Q: What does r2SCAN meta-GGA give for an O atom (bonded to 3 In and 1 Zn at 2.03 to 2.24 Å) in amorphous In-Zn-O with In:Zn = 5:1 (pristine structure from quench run 7) (remark: such values missed their lab check; a learned potential made the glass)?
A: The oxygen-17 quadrupolar coupling C_Q is 2.79 MHz and the asymmetry η_Q of the quadrupole coupling tensor is 0.76.

Q: What does RPBE//rev-vdW-DF2 give for H transfer from adsorbed CH3C(CH2)CH3 to the Mo/Si-terminated tetragonal MoSi2(110) surface to give CH3C(CH)CH3* and H*?
A: The TS energy vs. gas-phase reactant is 0.77 eV.

Task: estimate the HSE06 hybrid DFT result for the H-Fe pair (H_i–Fe_Ga) in monoclinic Ga2O3 (on Ga bonded to 6 O at 2.00 Å on average, magnetization 4 μB per cell at charge +2 and 5 μB per cell at charge +1) (remark: the pair isn't bound at some charges).
Answer: mass-weighted displacement ΔQ between charge states +2 and +1 1.95 amu^½ Å and largest single-atom relaxation between charge states +2 and +1 0.16 angstrom

Task: estimate the r²SCAN+rVV10 result for ZrO2 in the polar orthorhombic Pca2_1 structure with Mg replacing 3.12% of the cations and O vacancies on 1.56% (compensating) and 3.12% (uncompensated) of the O sites (at zero stress, single quasirandom Zr31MgO61 supercell without domain walls, tensor axes: 1 long axis, 3 along P (P = 0 in fluorite)) (remark: not checked against measurements).
Answer: C44 74 GPa, C55 75 GPa and C66 108 GPa

Task: estimate the r2SCAN meta-GGA result for Cl on Se's site next to interstitial H in 2H-WSe2 (space group P63/mmc) (2H polytype, at the measured lattice, charge 0, Cs symmetry, atom: the defect's Cl, with 1 H, 2 W and 2 Se as neighbours).
Answer: largest principal self-force constant with all other atoms frozen 9.37 eV/Å², intermediate principal value of the onsite force-constant tensor Φ_ii (all other atoms clamped) 7.44 eV/Å² and on-site IFC (softest axis, other atoms fixed) 7.17 eV/Å²

Q: What does RPBE give for diffusion of the interstitial O along the coincidence interface of IrAl(110) with O-terminated α-quartz SiO2(0001) (10:6 coincidence cell, rotation angle 0°, SiO2 strained by 1.4% and -0.6%) (remark: the same calculation in r2SCAN missed its lab check; an idealized interface; metastable, as the host can rebuild around the defect)?
A: The migration barrier along [001] is 1.62 eV, the migration barrier along [1-10] is 1.53 eV, the excess migration barrier over bulk for the easiest direction is 1.28 eV and the migration barrier in the easiest direction minus the bulk's, plus the segregation energy is -2.06 eV.

Q: What does r2SCAN meta-GGA give for an O atom (bonded to 4 Zn; 2.75 Å from the defect) at an O vacancy with one H 2.7 Å away (charge -1; as H on metal; the missing O was bonded to 4 Zn; the metals nearest to the vacant site are Zn at 1.6 Å, Zn at 1.7 Å, Zn at 1.7 Å, Zn at 2.8 Å and Zn at 3.1 Å) in amorphous In-Zn-O with In:Zn = 1:5 (remark: not checked against measurements; a learned potential made the glass; metals trap two of the electrons, and in HSE06 such forms are almost never as stable as charge +1; without the cell's charged background, about 0.2 eV higher per unit of positive charge; with the core hole its sign may differ)?
A: The initial-state chemical shift of the O 1s binding energy from its mean in the defect-free film is 0.10 eV and the change in the atom's initial-state O 1s binding energy on introducing the defect is 0.20 eV.

Task: estimate the r2SCAN meta-GGA result for H interstitial in amorphous In-Ga-Zn-O (In:Ga:Zn = 5:1:3) (168-atom supercell, sample 4, E_F at the CBM, referenced to ½H2) (remark: a learned potential made the glass; the activation energy is too high, to judge by measurements).
Answer: formation plus migration energy for long-range diffusion, from the lowest-energy site, charge state +1 -0.31 eV

Task: estimate the r²SCAN+rVV10 result for a gain peak (mostly the Si-O stretch of OH bonded to Si) in the infrared difference spectrum (after less before, reacting groups only, field normal to the surface, 20 cm-1 line width) of the step (O)2Hf(NEtMe)2* + H2O → (O)2Hf(NEtMe)(OH)* + HNEtMe (earlier: Hf(NEtMe)4 binds at O-H and loses NEtMe as HNEtMe, then the grafted group loses NEtMe as HNEtMe to another O-H) on OH-terminated amorphous SiO2 (4.1 OH nm⁻²) (computational cell 1.5 nm² in area) (remark: such values missed their lab check in r2SCAN+rVV10; one small patch, and a learned potential made the glass; the product may have lower forms).
Answer: wave number (harmonic) 1018 cm^-1

Q: What does r²SCAN ΔSCF on r²SCAN+rVV10 geometries give for a B atom (bonded to 3 C, and to Si of the surface) of intact adsorbed BMe3 on bare TiSi2 (001) substrate (C54 phase) (θ = 0.64 nm⁻²) (remark: not checked against measurements; the thin slab distorts; the surface is metastable, as it has a lower form; a bond of the surface opens)?
A: The core-level B 1s binding-energy shift (relative to B bonded to 3 C in gaseous BMe3, after adding the adsorbate-free surface's work function) is -3.71 eV, the initial-state part of the B 1s shift (relative to B bonded to 3 C in gaseous BMe3, after adding the adsorbate-free surface's work function) is 0.03 eV and the final-state (screening) part of the B 1s shift (relative to B bonded to 3 C in gaseous BMe3, after adding the adsorbate-free surface's work function) is -3.74 eV.

Task: estimate the r²SCAN on HSE06 geometries result for the Si-Nb pair (Si_Hf–Nb_Hf) in monoclinic HfO2 (space group P21/c) (defect charge -2, electron spin 1/2, point symmetry ~C1) (remark: may be spin-contaminated).
Answer: N↑ − N↓ summed over all Hf atoms 0.05 electrons, N↑ − N↓ summed over all Nb atoms 1.45 electrons, N↑ − N↓ summed over all O atoms 0.09 electrons and N↑ − N↓ summed over all Si atoms -0.60 electrons

Task: estimate the HSE06 hybrid DFT result for the Mn-As pair (Mn_Ga–As_N) in GaN (lowest-energy configuration for each charge state) (remark: not checked against measurements).
Answer: relaxation volume of the defect with charge +1, electron chemical potential at the VBM 15.4 Å³, relaxation volume of the defect with charge +1, electron chemical potential at the CBM 21.5 Å³, biaxial strain coefficient of the formation energy ((001) plane, tensile strain positive) in charge state +1, Fermi energy at the valence-band maximum -387 meV/%, strain derivative of the defect formation energy for uniaxial stress along [100] (tensile strain positive), charge state +1, E_F at the VBM, minimum over defect orientations -179 meV/% and formation energy change per unit tensile strain under [100] uniaxial stress, highest value over orientations, q = +1, E_F at the valence band maximum -108 meV/%